| compound | case | method | ¹⁴N isotropic hyperfine coupling constant [MHz] | dipolar hyperfine coupling T of ¹⁴N (A∥ = A_iso + 2T) [MHz] | e²Qq/h (¹⁴N) [MHz] | asymmetry of the EFG tensor | atomic spin population (Voronoi partitioning) [electrons] | s-orbital spin population in the atom's PAW sphere [electrons] |
|---|---|---|---|---|---|---|---|---|
| beta-silicon nitride | nearest-neighbor Al_Si–C_N pair, charge +1, spin 1/2, on the N site with 3 Si at a mean 1.73 Å, about C1 symmetry, nucleus: N with 2 Si at 1.71 Å and 1 Al at 1.79 Å, 3.07 Å from the atom with the most spin | HSE06 hybrid DFT | 9.52 | 2.94 | -1.62 | 0.64 | 0.054 | 0.004 |